r²SCAN predicts that YPtIn6 (P4/mmm, no. 123) has a V/N of 24.6 Å³ per atom. r2SCAN+rVV10 gives Rb4Ce3ScSe8 (R-3m, no. 166) a V/N of 31.5 Å³ per atom. r²SCAN gives SrAgGa2 (Cmcm, no. 63) a V/N of 22.0 Å³ per atom. r²SCAN predicts that Zr3Mn6P5 (Pmmn, no. 59) has a V/N of 14.1 Å³ per atom.